Calculated properties

1. CoZrSi<sub>2</sub> (Immm), Hf on the Zr site (14-fold site), 1 in 8: PET-OMat-S (machine-learned potential) substitution energy 0.32 eV
2. SnWS<sub>4</sub>, Al on the Sn site in a sheet, 1 in 6: HSE (remark: doubtful: the cells may differ in a second way, such as a distortion that only some of them made, so their differences needn't come from the stated change) density of states within about 0.4 eV of the Fermi level 0.287 states/eV per atom